Computed values

When monoclinic Cu₂InRuO₆ (C2/c) is calculated with r2SCAN+U, the Ru 4d PDOS per atom integrated over occupied states is 5.5, the barycentre of the filled part of the Ru 4d band referenced to the valence band edge Ev is -4.54 eV, the O 2p PDOS per atom integrated over occupied states is 4.9 and the barycentre of the filled part of the O 2p band referenced to the valence band edge Ev is -3.66 eV.
We ran r2SCAN meta-GGA on tetragonal Co₂FeSi (P4/mmm) and found that its Co 3d PDOS per atom integrated over occupied states is 7.9, its centre of gravity of the occupied Co 3d states with respect to the Fermi energy is -2.85 eV, its Fe 3d PDOS per atom integrated over occupied states is 6.6, its centre of gravity of the occupied Fe 3d states with respect to the Fermi energy is -3.74 eV, its Si 3p PDOS per atom integrated over occupied states is 3.2 and its centre of gravity of the occupied Si 3p states with respect to the Fermi energy is -5.24 eV.
When tetragonal Zr₃GeO₈ (I4̄2m) is calculated with r2SCAN meta-GGA, the Zr 4d PDOS per atom integrated over occupied states is 1.7, the barycentre of the filled part of the Zr 4d band referenced to the valence band edge Ev is -3.20 eV, the Ge 4s PDOS per atom integrated over occupied states is 0.6, the barycentre of the filled part of the Ge 4s band referenced to the valence band edge Ev is -7.03 eV, the Ge 4p PDOS per atom integrated over occupied states is 0.9 and the barycentre of the filled part of the Ge 4p band referenced to the valence band edge Ev is -4.25 eV.
We ran r2SCAN meta-GGA on trigonal Gd₂O₂Se (P3̄m1) and found that its Gd 5d PDOS per atom integrated over occupied states is 1.4, its barycentre of the filled part of the Gd 5d band referenced to the valence band edge Ev is -3.29 eV, its Gd 4f PDOS per atom integrated over occupied states is 7.1, its barycentre of the filled part of the Gd 4f band referenced to the valence band edge Ev is -3.78 eV, its O 2p PDOS per atom integrated over occupied states is 4.9 and its barycentre of the filled part of the O 2p band referenced to the valence band edge Ev is -3.21 eV.
We ran r2SCAN meta-GGA on rhombohedral Ca₃Y₃MnS₈ (R3̄m) and found that its Y 4d PDOS per atom integrated over occupied states is 1.9, its Mn 3d PDOS per atom integrated over occupied states is 5.3, its centre of gravity of the occupied Mn 3d states with respect to the Fermi energy is -3.89 eV, its S 3p PDOS per atom integrated over occupied states is 5.0 and its centre of gravity of the occupied S 3p states with respect to the Fermi energy is -4.32 eV.
When hexagonal La₃Fe₁₃B₂ (P6/mmm) is calculated with r2SCAN meta-GGA, the La 5d PDOS per atom integrated over occupied states is 2.6, the centre of gravity of the occupied La 5d states with respect to the Fermi energy is -2.56 eV, the La 4f PDOS per atom integrated over occupied states is 0.2, the centre of gravity of the occupied La 4f states with respect to the Fermi energy is -1.79 eV, the Fe 3d PDOS per atom integrated over occupied states is 6.7 and the centre of gravity of the occupied Fe 3d states with respect to the Fermi energy is -2.46 eV.
We ran r2SCAN meta-GGA on TiNbGeC (P-6m2) and found that its Ge 4p PDOS per atom integrated over occupied states is 2.8, its centre of gravity of the occupied Ge 4p states with respect to the Fermi energy is -3.39 eV, its C 2p PDOS per atom integrated over occupied states is 3.3 and its centre of gravity of the occupied C 2p states with respect to the Fermi energy is -4.23 eV.
We ran r2SCAN meta-GGA on tetragonal SrSiP₂ (I4̄2d) and found that its Si 3p PDOS per atom integrated over occupied states is 2.5, its P 3p PDOS per atom integrated over occupied states is 4.2 and its barycentre of the filled part of the P 3p band referenced to the valence band edge Ev is -2.69 eV.
When monoclinic Sc₈ZnGa₂ (C2/m) is calculated with r2SCAN meta-GGA, the Ga 4p PDOS per atom integrated over occupied states is 2.9 and the centre of gravity of the occupied Ga 4p states with respect to the Fermi energy is -2.07 eV.
We ran r2SCAN meta-GGA on BaZn2In (R3m) and found that its Ba 5p PDOS per atom integrated over occupied states is 6.0, its centre of gravity of the occupied Ba 5p states with respect to the Fermi energy is -13.92 eV, its Zn 3d PDOS per atom integrated over occupied states is 10, its centre of gravity of the occupied Zn 3d states with respect to the Fermi energy is -7.40 eV, its In 5s PDOS per atom integrated over occupied states is 1.7 and its centre of gravity of the occupied In 5s states with respect to the Fermi energy is -5.20 eV.
We ran r2SCAN+U+rVV10 on Cs4CuSb2Br12 (C2/m) and found that its Sb 5p PDOS per atom integrated over occupied states is 2.2, its Br 4p PDOS per atom integrated over occupied states is 5.5 and its centre of gravity of the occupied Br 4p states with respect to the Fermi energy is -2.43 eV.
When triclinic Cs₂CoPd₃F₁₂ (P1̄) is calculated with r2SCAN+U, the Cs 5p PDOS per atom integrated over occupied states is 6.0, the barycentre of the filled part of the Cs 5p band referenced to the valence band edge Ev is -7.06 eV, the Co 3d PDOS per atom integrated over occupied states is 7.1, the barycentre of the filled part of the Co 3d band referenced to the valence band edge Ev is -2.70 eV, the Pd 4d PDOS per atom integrated over occupied states is 8.0 and the barycentre of the filled part of the Pd 4d band referenced to the valence band edge Ev is -2.81 eV.
When Ni15CuZn4 (P4/mmm) is calculated with r2SCAN meta-GGA, the Ni 3d PDOS per atom integrated over occupied states is 8.9, the centre of gravity of the occupied Ni 3d states with respect to the Fermi energy is -1.89 eV, the Cu 3d PDOS per atom integrated over occupied states is 9.7, the centre of gravity of the occupied Cu 3d states with respect to the Fermi energy is -3.16 eV, the Zn 3d PDOS per atom integrated over occupied states is 10 and the centre of gravity of the occupied Zn 3d states with respect to the Fermi energy is -7.29 eV.
When monoclinic SrCo₂Br₆ (C2/c) is calculated with r2SCAN+U+rVV10, the Co 3d PDOS per atom integrated over occupied states is 7.3, the barycentre of the filled part of the Co 3d band referenced to the valence band edge Ev is -3.43 eV, the Br 4p PDOS per atom integrated over occupied states is 5.6 and the barycentre of the filled part of the Br 4p band referenced to the valence band edge Ev is -1.75 eV.
We ran r2SCAN+rVV10 on EuGdAgTe3 (P21/m) and found that its Ag 4d PDOS per atom integrated over occupied states is 9.9, its centre of gravity of the occupied Ag 4d states with respect to the Fermi energy is -5.05 eV, its Eu 5d PDOS per atom integrated over occupied states is 1.5, its Eu 4f PDOS per atom integrated over occupied states is 6.9, its centre of gravity of the occupied Eu 4f states with respect to the Fermi energy is -0.11 eV and its Gd 5d PDOS per atom integrated over occupied states is 2.0.
We ran r2SCAN+U on monoclinic Sr₂VO₄ (P2₁/c) and found that its V 3d PDOS per atom integrated over occupied states is 3.1, its barycentre of the filled part of the V 3d band referenced to the valence band edge Ev is -4.40 eV, its O 2p PDOS per atom integrated over occupied states is 5.1 and its barycentre of the filled part of the O 2p band referenced to the valence band edge Ev is -4.39 eV.
When CsAgPuSeS2 (P21/m) is calculated with r2SCAN+rVV10, the Cs 5p PDOS per atom integrated over occupied states is 6.0, the centre of gravity of the occupied Cs 5p states with respect to the Fermi energy is -8.40 eV, the Ag 4d PDOS per atom integrated over occupied states is 9.8, the centre of gravity of the occupied Ag 4d states with respect to the Fermi energy is -3.91 eV, the Pu 6d PDOS per atom integrated over occupied states is 2.4 and the Pu 5f PDOS per atom integrated over occupied states is 5.0.
We ran r2SCAN meta-GGA on Pb8O3(B2O5)(BO3)2 (Aea2) and found that its Pb 6s PDOS per atom integrated over occupied states is 1.8, its barycentre of the filled part of the Pb 6s band referenced to the valence band edge Ev is -5.66 eV, its Pb 6p PDOS per atom integrated over occupied states is 1.1, its barycentre of the filled part of the Pb 6p band referenced to the valence band edge Ev is -2.72 eV, its B 2p PDOS per atom integrated over occupied states is 1.1 and its barycentre of the filled part of the B 2p band referenced to the valence band edge Ev is -4.84 eV.
We ran r2SCAN meta-GGA on Tl3PbZn2F9 (P-3m1) and found that its Pb 6p PDOS per atom integrated over occupied states is 0.7, its barycentre of the filled part of the Pb 6p band referenced to the valence band edge Ev is -4.03 eV, its Zn 3d PDOS per atom integrated over occupied states is 10, its barycentre of the filled part of the Zn 3d band referenced to the valence band edge Ev is -3.87 eV, its F 2p PDOS per atom integrated over occupied states is 5.7 and its barycentre of the filled part of the F 2p band referenced to the valence band edge Ev is -3.13 eV.
We ran r2SCAN+rVV10 on CuTeSeCl (P21/c) and found that its Cu 3d PDOS per atom integrated over occupied states is 9.8, its barycentre of the filled part of the Cu 3d band referenced to the valence band edge Ev is -1.46 eV, its Te 5s PDOS per atom integrated over occupied states is 1.9, its barycentre of the filled part of the Te 5s band referenced to the valence band edge Ev is -11.35 eV, its Te 5p PDOS per atom integrated over occupied states is 3.8 and its barycentre of the filled part of the Te 5p band referenced to the valence band edge Ev is -3.39 eV.
We ran r2SCAN meta-GGA on tetragonal YRu₄P₂ (P4₂/mnm) and found that its Y 4d PDOS per atom integrated over occupied states is 2.2, its centre of gravity of the occupied Y 4d states with respect to the Fermi energy is -3.08 eV, its Ru 4d PDOS per atom integrated over occupied states is 7.2, its centre of gravity of the occupied Ru 4d states with respect to the Fermi energy is -3.06 eV, its P 3p PDOS per atom integrated over occupied states is 3.4 and its centre of gravity of the occupied P 3p states with respect to the Fermi energy is -5.29 eV.
We ran r2SCAN+rVV10 on monoclinic Ra₂GaGeN (P2₁/m) and found that its Ga 4s PDOS per atom integrated over occupied states is 1.1, its barycentre of the filled part of the Ga 4s band referenced to the valence band edge Ev is -6.65 eV, its Ga 4p PDOS per atom integrated over occupied states is 1.8, its barycentre of the filled part of the Ga 4p band referenced to the valence band edge Ev is -3.13 eV, its Ge 4s PDOS per atom integrated over occupied states is 1.5 and its barycentre of the filled part of the Ge 4s band referenced to the valence band edge Ev is -7.57 eV.
When D023-ZrGa₃ is calculated with r2SCAN meta-GGA, the Zr 4d PDOS per atom integrated over occupied states is 3.4, the centre of gravity of the occupied Zr 4d states with respect to the Fermi energy is -2.64 eV, the Ga 4s PDOS per atom integrated over occupied states is 1.0, the centre of gravity of the occupied Ga 4s states with respect to the Fermi energy is -6.66 eV, the Ga 4p PDOS per atom integrated over occupied states is 2.0 and the centre of gravity of the occupied Ga 4p states with respect to the Fermi energy is -3.96 eV.
We ran r2SCAN meta-GGA on orthorhombic TaZn (Cmme) and found that its Ta 5d PDOS per atom integrated over occupied states is 4.2, its centre of gravity of the occupied Ta 5d states with respect to the Fermi energy is -2.13 eV, its Zn 3d PDOS per atom integrated over occupied states is 9.9 and its centre of gravity of the occupied Zn 3d states with respect to the Fermi energy is -7.68 eV.